When the etch step (*N)SiF3 + H2O(g) → *NH + SiF3(OH)(g) (H2O breaking the last Si-N back bond; once the site has reacted with 2 HF) on a-Si₃N₄ with 4.3 NH₂/nm² and 4.3 NH/nm² (four-coordinate Si site, Si-F = 1.58/1.58/1.58 Å and Si-N = 1.67 Å in the initial state, 1.67 Å bond dissociates, 1.16 nm² periodic cell) is calculated with r2SCAN+rVV10 (remark: its edge-sharing tetrahedra may be unusually reactive; one patch of a glass that a learned potential made; one site of one small amorphous model; the surface is metastable, as it has a lower form), the equilibrium length of the product's new N-H bond is 1.01 angstrom.